1. pristine monoclinic HfO2(-111), N atom (bonded to 2 H and C, and to Hf of the surface; donating an H bond to O) of intact adsorbed aniline, at a coverage of 0.76/nm²: HSE06 ΔSCF on r²SCAN+rVV10 geometries (remark: not checked against measurements) N 1s BE shift (ref. N bonded to 2 H and C in PhNH2 gas) 0.19 eV
2. Ru(0001), with a quarter layer of O in hcp hollows (2×2), N atom (bonded to C and N, and to Ru of the surface) of intact adsorbed 1,2,4-triazole, coverage 0.99 per nm²: r²SCAN ΔSCF on r²SCAN+rVV10 geometries (remark: not checked against measurements) core-level N 1s binding-energy shift (relative to N bonded to C and N in gaseous triazole, after adding the adsorbate-free surface's work function) -0.51 eV, initial-state part of the N 1s shift (relative to N bonded to C and N in gaseous triazole, after adding the adsorbate-free surface's work function) 2.26 eV, final-state (screening) part of the N 1s shift (relative to N bonded to C and N in gaseous triazole, after adding the adsorbate-free surface's work function) -2.77 eV
3. amorphous Si3N4 slab terminated by NH2 (4.3 nm⁻²) and NH (4.3 nm⁻²), N atom (bonded to 2 C and Zr; one of 2 alike) of intact adsorbed ZrCp(NMe2)3, at a coverage of 0.86/nm²: HSE06 ΔSCF on r²SCAN+rVV10 geometries (remark: not checked against measurements; one small patch, and a learned potential made the glass; the surface is metastable, as it has a lower form; partly dissociated, with a bond stretched by over 18%; a bond of the surface opens) N 1s BE shift vs. N bonded to 2 C and Zr in ZrCp(NMe2)3(g) -0.53 eV
4. α-cristobalite SiO2(101) with 4.9 single silanols per nm², N atom (in C7H12NOZr; bonded to 2 C and Zr) of the adsorbed product of the step O-Zr(C5H5)(NMe2)2* + H2O → O-Zr(C5H5)(NMe2)(OH)* + HNMe2 (earlier: ZrCp(NMe2)3 binds at O-H and loses NMe2 as HNMe2), coverage 0.61 per nm²: PBEsol ΔSCF on r²SCAN+rVV10 geometries (remark: not checked against measurements; the product may have lower forms) N 1s BE shift vs. N bonded to 2 C and Zr in ZrCp(NMe2)3(g) 0.50 eV
5. Mo(110) surface with a 1/2 ML (2×1) oxygen overlayer in threefold sites, N atom (in C8H24N4Ta; bonded to 2 C and Ta; one of 3 alike) of reacted Ta(NMe2)5 (split into C8H24N4Ta (on Mo and O) and C2H6N (on Mo)), at a coverage of 0.89/nm²: RPBE ΔSCF on r²SCAN+rVV10 geometries (remark: not checked against measurements; other products may be lower; the hole is probably overscreened in this small cell) N 1s core-level shift (CLS) referenced to the average of the distinct N sites bonded to 2 C and Ta in a free Ta(NMe2)5 molecule, with the adsorbate-free substrate's work function added 0.55 eV
6. pristine RuAl (110) facet, N atom (bonded to 2 C and Sn, and to Ru of the surface; one of 2 alike) of intact adsorbed Sn(NMe2)4, at a coverage of 1.00/nm²: r²SCAN ΔSCF on r²SCAN+rVV10 geometries (remark: not checked against measurements; partly dissociated, with a bond stretched by over 18%; at best metastable, as a reacted form is lower) N 1s core-electron binding energy shift (ΔCEBE) relative to N attached to 2 C and one Sn in gaseous TDMASn, corrected by adding the work function of the surface without adsorbates -0.86 eV, ΔEB(N 1s), initial-state part (vs. N bound to 2 C and Sn in gas-phase Sn(NMe2)4, adsorbate-free surface WF added) 1.75 eV, final-state (screening) part of the N 1s shift (relative to N bonded to 2 C and Sn in gaseous Sn(NMe2)4, after adding the adsorbate-free surface's work function) -2.61 eV
7. clean Si(100)-p(2×2) with buckled dimers, N atom (in C3H8N; bonded to 2 C, and to Si of the surface) of the adsorbed product of the step Hf(NEtMe)4 → Hf(NEtMe)3* + NEtMe*, at a coverage of 0.85/nm²: r²SCAN ΔSCF on r²SCAN+rVV10 geometries (remark: not checked against measurements; the product may have lower forms) nitrogen 1s core-level shift (CLS) from the N site with 2 C and one Hf as nearest neighbours in an isolated Hf(NEtMe)4 molecule 0.26 eV, N 1s core-level shift in the initial-state approximation, referenced to N bonded to 2 C and one Hf in the free Hf(NEtMe)4 molecule 1.62 eV, screening part of the N 1s CLS (ref. N bonded to 2 C and Hf in TEMAH gas) -1.36 eV
8. Cu(111) (clean surface), N atom (bonded to 2 C, and to Cu of the surface) of intact adsorbed imidazole, at a coverage of 1.14/nm²: r²SCAN ΔSCF on r²SCAN+rVV10 geometries (remark: not checked against measurements; the hole is probably overscreened in this small cell) core-level N 1s binding-energy shift (relative to N bonded to 2 C in gaseous imidazole, after adding the adsorbate-free surface's work function) 0.23 eV, final-state (screening) part of the N 1s shift (relative to N bonded to 2 C in gaseous imidazole, after adding the adsorbate-free surface's work function) -2.70 eV
9. hydroxylated (-111) surface of monoclinic ZrO2 with 4.5 bridging OH groups per nm², N atom (bonded to H and 2 Si, and to Zr of the surface; donating an H bond to O) of intact adsorbed SiMe3(NHSiMe3), at a coverage of 0.75/nm²: r²SCAN ΔSCF on r²SCAN+rVV10 geometries (remark: not checked against measurements; a bond of the surface opens) core-level N 1s binding-energy shift (relative to N bonded to H and 2 Si in gaseous SiMe3(NHSiMe3)) -0.38 eV, initial-state part of the N 1s shift (relative to N bonded to H and 2 Si in gaseous SiMe3(NHSiMe3)) 1.06 eV, final-state (screening) part of the N 1s shift (relative to N bonded to H and 2 Si in gaseous SiMe3(NHSiMe3)) -1.44 eV
10. hexagonal gallium nitride, H–H complex (H_{i}–H_{i}), charge 0, atom: N with 4 Ga at 1.94 to 1.98 Å, 2.2 Å from the defect: HSE06 ΔSCF on r²SCAN geometries (remark: such values missed their lab check) N 1s core-level binding energy shift from the defect-free crystal -0.10 eV
11. amorphous Al2O3 between TiN(001) electrodes with 5.2 more O per nm², N atom (bonded to 1 N at 1.35 Å and 3 Ti at 1.94 to 2.20 Å; bonded to the added N; in the electrode's outer plane) at interstitial N (1.0 Å outside the electrode's outer plane) in a stack: LAK ΔSCF on r²SCAN geometries (remark: atoms' shifts narrowly missed their lab check; one small model of the interface; the stack has a lower, rebuilt form; includes a wider rearrangement of the stack; atoms move off their sites) XPS binding-energy shift of N 1s from the same atom's defect-free value 1.39 eV
12. SiO2 on the Si3N4 substrate, N atom (bonded to 3 Si at 1.73 to 1.79 Å; 4.9 Å from the defect's centre; 3.1 Å into the amorphous Si3N4 from the interface) at an O vacancy (charge 0; 0.4 Å into the amorphous Si3N4 from the interface) in a stack: r²SCAN ΔSCF on HSE06 geometries (remark: atoms' shifts narrowly missed their lab check; one small model of the interface) N 1s core-electron binding energy shift (ΔCEBE), zeroed at the interior average of the amorphous Si3N4 film without the defect 0.24 eV